Compound  Symmetry  experimental value  Theory  Result
tetragonal platinum(II) oxide  -  density 14.1 g/cm³  r²SCAN  density 13.60 g/cm³; energy above competing phases 103 meV/atom; cohesive energy 4.63 eV/atom; states at Fermi level 0.13 per eV per atom
UFeRh2  Fm-3m, no. 225  -  r²SCAN  net magnetic moment 0.37 μB/atom